DFT results

## uranium cobalt boride U$_5$Co$_9$B$_4$ (space group No. 191)
DFT (r2SCAN) results
remark: the magnetic order is undecided
net magnetization: 0.00 μ_B/atom

## ThOS (thorium oxide sulfide) (space group No. 129)
DFT (PBE) results
net magnetization: 0.00 μ_B/atom

## Na$_2$LiPO$_4$ (space group No. 7)
DFT (r2SCAN) results
net magnetization: 0.00 μ_B/atom

## SrZnPF (space group P4/nmm)
DFT (r2SCAN) results
net magnetization: 0.00 μ_B/atom

## Pb$_4$S$_3$Br$_2$ (space group No. 63)
r²SCAN+rVV10 results
net magnetization: 0.00 μ_B/atom

## rubidium lithium copper bromide Rb$_2$LiCuBr$_4$ (space group No. 70)
DFT (PBE) results
net magnetization: 0.00 μ_B/atom

## thallium mercury gold oxide TlHg$_2$AuO$_4$ (space group No. 87)
rev-vdW-DF2 results
net magnetization: 0.00 μ_B/atom

## Mg3Zr5 (space group I4/mmm)
DFT (r2SCAN) results
net magnetization: 0.00 μ_B/atom

## Tl$_2$PdBr$_5$Cl (space group No. 79)
r²SCAN+rVV10 results
net magnetization: 0.00 μ_B/atom

## SbSO$_2$F$_5$ (space group No. 9)
r²SCAN+D4 results
net magnetization: 0.00 μ_B/atom

## Re2B2P (space group P63/mmc)
DFT (PBE) results
net magnetization: 0.00 μ_B/atom

## ordered Sr$_{0.5}$Ca$_{0.5}$F$_2$ (space group No. 166)
vdW-DF3-opt2 results
net magnetization: 0.00 μ_B/atom

## magnesium chromium oxide Mg$_2$CrO$_4$ (space group No. 227)
DFT (PBE) results
net magnetization: 0.00 μ_B/atom

## mercury aluminum telluride HgAl$_2$Te$_4$ (space group No. 82)
rev-vdW-DF2 results
net magnetization: 0.00 μ_B/atom

## YScO$_3$ (yttrium orthoscandate) (space group No. 62)
DFT (PBE) results
net magnetization: 0.00 μ_B/atom

## Ba$_2$AlTaO$_6$ (barium aluminum tantalate) (space group No. 225)
DFT (r2SCAN) results
net magnetization: 0.00 μ_B/atom

## Mg$_2$Co$_2$O(OH)$_7$ (space group No. 1)
DFT (r2SCAN) results
net magnetization: 0.00 μ_B/atom

## layered perovskite LiLaTiO$_4$
DFT (PBE) results
net magnetization: 0.00 μ_B/atom

## F2I2Ti (space group R3)
r²SCAN+D4 results
net magnetization: 0.00 μ_B/atom

## LiAl$_3$P$_2$S$_2$ (space group No. 115)
DFT (r2SCAN) results
net magnetization: 0.00 μ_B/atom

## ThSb$_2$ (thorium diantimonide) (space group No. 129)
DFT (PBE) results
net magnetization: 0.00 μ_B/atom

## TaW5BeGe (space group Pmm2)
DFT (r2SCAN) results
net magnetization: 0.00 μ_B/atom

## MoBr$_3$ (molybdenum(III) bromide) (space group No. 148)
DFT (r2SCAN) results
net magnetization: 0.00 μ_B/atom

## intermetallic YGa$_3$ (space group No. 194)
DFT (r2SCAN) results
net magnetization: 0.00 μ_B/atom

## thallium chromium vanadium sulfide TlCr$_4$VS$_8$ (space group No. 12)
DFT (r2SCAN) results
net magnetization: 0.71 μ_B/atom

## ordered Rb$_{0.25}$K$_{0.75}$Br (space group No. 221)
r²SCAN+rVV10 results
net magnetization: 0.00 μ_B/atom

## Ag5Fe3Al2O10 (space group Pm)
DFT (r2SCAN) results
net magnetization: 0.00 μ_B/atom

## Mg2HgF6 (space group Pbcn)
DFT (r2SCAN) results
net magnetization: 0.00 μ_B/atom

## NaFe4ScO8 (space group R3m)
DFT (r2SCAN) results
net magnetization: 0.00 μ_B/atom

## FeRuCl6 (space group P312)
r²SCAN+U+rVV10 results
net magnetization: 0.00 μ_B/atom

## Li4Ba3Ti2N6 (space group C2/m)
r²SCANh results
net magnetization: 0.00 μ_B/atom

## MoO4P (space group Pnma)
r²SCAN+U results
net magnetization: 0.00 μ_B/atom